Calculated properties

formula	symmetry	case	functional	result
MgTiN₂	No. 122	temperature: 300	r2SCAN+rVV10	lattice thermal conductivity along the c axis at room temperature (BTE, r2SCAN) 68.30 W/m·K
palladium diarsenide (PdAs₂)	No. 15	temperature: 300	DFT (r2SCAN)	lattice thermal conductivity along the c axis at room temperature (BTE, r2SCAN) 28.51 W/m·K
Cs₄GaAlSb₂Te₂	No. 5	temperature: 300	DFT (r2SCAN)	lattice thermal conductivity along the c axis at room temperature (BTE, r2SCAN) 0.45 W/m·K
IrPTe	No. 198	temperature: 300	DFT (r2SCAN)	lattice thermal conductivity along the c axis at room temperature (BTE, r2SCAN) 36.27 W/m·K; r2SCAN gain in phonon thermal conductivity at room temperature with all elements monoisotopic 7.6 %
ZnBeSe₂	No. 115	temperature: 300, grain: 20	DFT (r2SCAN)	lattice thermal conductivity along the c axis at room temperature (BTE, r2SCAN) 18.19 W/m·K
K₄MgBi₂	No. 166	temperature: 300	DFT (r2SCAN)	lattice thermal conductivity along the c axis at room temperature (BTE, r2SCAN) 0.72 W/m·K
ZnGa₄ON₄	No. 160	temperature: 300, grain: 20	DFT (r2SCAN)	lattice thermal conductivity along the c axis at room temperature (BTE, r2SCAN) 47.97 W/m·K
Bi₄CoRh₃Te₄	No. 146	temperature: 300	r2SCAN+rVV10	lattice thermal conductivity along the c axis at room temperature (BTE, r2SCAN) 10.25 W/m·K
Cu₂GaBS₄	No. 33	temperature: 300	DFT (r2SCAN)	lattice thermal conductivity along the c axis at room temperature (BTE, r2SCAN) 7.71 W/m·K
Fe₃RuS₈	No. 10	temperature: 300	r2SCAN+rVV10	lattice thermal conductivity along the c axis at room temperature (BTE, r2SCAN) 36.90 W/m·K
Li₂ScMgSnSb	No. 160	temperature: 300, grain: 50	DFT (r2SCAN)	lattice thermal conductivity along the c axis at room temperature (BTE, r2SCAN) 9.72 W/m·K; r2SCAN lattice thermal conductivity for 50 nm grains normalized to the bulk value at room temperature 30 %
LaTa₃O₆	No. 182	temperature: 300	DFT (r2SCAN)	lattice thermal conductivity along the c axis at room temperature (BTE, r2SCAN) 7.98 W/m·K